1. IrBiS [Pmn21]: DFT (LDA) calculated density 12.05 g/cm3, mean nearest-neighbour distance 2.464 Å, unit cell dimension a 3.897 Å, b 5.011 Å, lattice constant c 6.114 Å, mean Bi-site bond distance (CN = 4) 2.648 Å; vs measured: IrBiS (pyrite type, P213): density = 12.41 g/cm³ (298 K, ordered, X-ray density)